Computed values

orthorhombic Zr2BAs (Cmcm, no. 63) | hybrid DFT (HSE06) | bulk modulus B0 133 GPa
cubic MgPt2 (Fd-3m, no. 227) | EAM (force field) | bulk modulus B0 165 GPa
CoTiO3 (Pnma) | PET-OMat-S (machine-learned potential) | bulk modulus B0 192 GPa
Eu2PtCuAl4 (Amm2) | SevenNet-l3i5 (machine-learned potential) | bulk modulus B0 57 GPa